transition state for H penetration into the Ru(0001) surface, the most weakly bound atom of an adsorbed layer of 10.5 H atoms/nm² (6 per cell), with the others left on the surface, between its most stable site up to 2.15 Å deep and that 2.15 to 4.3 Å deep
functional: rev-vdW-DF2
maximal host-lattice displacement u<sub>max</sub> produced jointly by all H atoms in the cell: 0.11 Å
energy cost of the host-lattice distortion caused by all H atoms in the cell together: 0.45 eV

adsorbed H atom on the Ir(111) surface, hydrogen overlayer of 10.3 atoms/nm² (6 per cell), most loosely bound atom at its most stable binding site, others left adsorbed
functional: rev-vdW-DF2
maximal host-lattice displacement u<sub>max</sub> produced jointly by all H atoms in the cell: 0.13 Å
energy cost of the host-lattice distortion caused by all H atoms in the cell together: 0.15 eV

subsurface sulfur occupying an interstitial position in Si-terminated tetragonal MoSi<sub>2</sub>(112), most stable subsurface site at depths of 2.15 to 4.3 Å, 1.2 S per nm²
functional: rev-vdW-DF2
remark: metastable, as a structure with a displaced host atom lies over 1 eV lower
greatest distance moved by a host atom: 1.06 Å
deformation energy E<sub>def</sub> of the host lattice: 4.51 eV

subsurface Cl_i in CuAl<sub>2</sub>(001) (θ phase, Al termination), most stable subsurface site at depths of 2.15 to 4.3 Å, 1.4 Cl per nm²
functional: rev-vdW-DF2
remark: metastable, as a structure with a displaced host atom lies lower
greatest distance moved by a host atom: 0.87 Å
deformation energy E<sub>def</sub> of the host lattice: 1.73 eV